* Al$_4$P$_3$N (Pm-3m): DFT (LDA) (remark: doubtful: the cell and its end members may not have kept one structure) formation energy referenced to the Fm-3m phases of AlN and AlP 398.1 meV per atom